GGA-PBEsol predicts that In2Ga6AsPSb6 (space group Imm2) has a volume per atom of 28.1 Å^3/atom.
r²SCAN predicts that hexagonal U<sub>3</sub>Pd<sub>2</sub>PtIn<sub>3</sub> (space group P-6, hexagonal) has a volume per atom of 22.4 Å^3/atom.
EAM (force field) predicts that Ta4W3 (space group Cm) has a volume per atom of 17.0 Å^3/atom.
PET-MAD-S 1.6 (machine-learned potential) predicts that monoclinic RbGeF<sub>2</sub>Cl (space group P2<sub>1</sub>/m, monoclinic) has a volume per atom of 24.1 Å^3/atom.
GGA-PBEsol gives orthorhombic ordered Zn<sub>0.5</sub>Hg<sub>0.5</sub>Pb<sub>4</sub>Se<sub>4</sub>Te (space group Amm2, orthorhombic) a volume per atom of 28.2 Å^3/atom.
HSE gives wurtzite-derived Mg2SbN3 (space group Cmc21) a volume per atom of 13.4 Å^3/atom.
r²SCAN predicts that orthorhombic Fe<sub>13</sub>In<sub>2</sub>Ga (space group Amm2, orthorhombic) has a volume per atom of 13.0 Å^3/atom.
r2SCAN+rVV10 predicts that monoclinic MoCrAs<sub>4</sub> (space group Cm, monoclinic) has a volume per atom of 15.9 Å^3/atom.